Calculated properties

With PBE+D3(BJ), we obtain for a neutral Ga interstitial in ordered In0.5Ga0.25Al0.25N in Pm (32-atom cell, from the pure elements) (remark: doubtful: it includes the strain energy of another functional's geometry) a ΔE_f of 4.69 eV.

Calculations on a neutral Ni vacancy (site 2 of 2) in CoNi3Si8 in Pmmm (24-atom cell, from the pure elements) with DFT (PBE) (remark: doubtful: it includes the strain energy of another functional's geometry) yield a ΔE_f of 2.29 eV.

Calculations on a neutral Ga-site vacancy in ordered Ga0.5Al0.5P in R3m (28-atom cell, from the pure elements) with r2SCAN meta-GGA (remark: doubtful: it includes the strain energy of another functional's geometry) yield a ΔE_f of 3.35 eV.

Calculations on a neutral Ge-on-Si antisite (site 7 of 7) in ordered Ge0.3Si0.7 in Cm (30-atom cell, Si-rich) with DFT (PBE) yield a ΔE_f of -0.02 eV.

Calculations on a neutral Te-site vacancy (site 2 of 2) in ordered MgSe0.4Te0.6 in C2/m (40-atom cell, from the pure elements) with r2SCAN meta-GGA yield a ΔE_f of 3.59 eV.

Calculations on a neutral In-on-Al antisite (6-fold site) in InAlO3 in Cm (30-atom cell, from the pure elements) with revPBE+D3(BJ) (remark: doubtful: it includes the strain energy of another functional's geometry) yield a ΔE_f of 3.81 eV.

Calculations on a neutral O-site vacancy (site 2 of 4) in ordered Hf0.25Zr0.75O2 in P-4m2 (48-atom cell, from the pure elements) with DFT (PBEsol) yield a ΔE_f of 6.26 eV.

With PET-OMAD-S (machine-learned potential), we obtain for a neutral Cu-on-Sb antisite in Cu2Sb in P4/nmm (24-atom cell, Sb-rich) a ΔE_f of 0.89 eV.

Calculations on a neutral Ca interstitial in BaSrCa8 in P4/m (30-atom cell, from the pure elements) with PBE+D3(BJ) (remark: doubtful: it includes the strain energy of another functional's geometry) yield a ΔE_f of 1.92 eV.

Calculations on a neutral Zr-site vacancy in zirconium tribromide (ZrBr3) in P6_3/mcm (24-atom cell, Zr-rich) with PBE+D3(BJ) yield a ΔE_f of 1.35 eV.

With PET-OMat-S (machine-learned potential), we obtain for a neutral Ge-site vacancy (site 3 of 4) in ordered Sn0.2Ge0.8S0.2Te0.8 in Cm (30-atom cell, from the pure elements) (remark: doubtful: it includes the strain energy of another functional's geometry) a ΔE_f of 0.49 eV.

Calculations on a neutral Ga-site vacancy in ordered Ga0.5Al1.5O3 in R3 (40-atom cell, from the pure elements) with MACE-MPA-0 (machine-learned potential) yield a ΔE_f of 8.76 eV.

Calculations on a neutral H-site vacancy in delta-titanium hydride in Fm-3m (48-atom cell, Ti-rich) with SevenNet-l3i5 (machine-learned potential) yield a ΔE_f of -0.03 eV.

With PET-OMAD-S+D3(BJ) (machine-learned potential), we obtain for the neutral H interstitial in gallium antimonide (GaSb) in P3m1 (36-atom cell, Sb-rich) a ΔE_f of 1.08 eV.

Calculations on a neutral H vacancy in NaBH4 in P42/nmc (24-atom cell, from the pure elements) with AM05 (remark: doubtful: it includes the strain energy of another functional's geometry) yield a ΔE_f of 2.00 eV.

Calculations on a neutral Li-on-Ta antisite in LiNbO3-type lithium tantalate (40-atom cell, from the pure elements) with DFT (PBE) (remark: doubtful) yield a ΔE_f of 12.72 eV.